Simulation summary

TaNb2O6 (P4_2/mnm, No. 136) | DFT-r2SCAN | occupation n_5d per Ta atom 2.4 | mean energy of the filled tantalum 5d states measured from the Fermi level -7.00 eV | occupation n_4d per Nb atom 3.0 | mean energy of the filled niobium 4d states measured from the Fermi level -4.51 eV | occupation n_2p per O atom 4.9 | mean energy of the filled oxygen 2p states measured from the Fermi level -5.91 eV
Y5ScP6 (C2/m, No. 12) | DFT-r2SCAN | small-sphere absorption in water over the 400–700 nm range 12 μm²/μm³ | small-sphere absorption in water over the 700–1350 nm range 4.1 μm²/μm³
Tl2In3Br5 (C2/m, No. 12) | r²SCAN with spin–orbit coupling | hole-band spin splitting 0.00 meV | spin-splitting parameter α of the valence band 0.00 eV Å | energy separation of the spin-split conduction bands 0.00 meV | CB spin-splitting coefficient α 0.00 eV Å
KAuPaTe4 (P2_1/m, No. 11) | r²SCAN+rVV10 | N(EF) with SOC 0.38 per eV per atom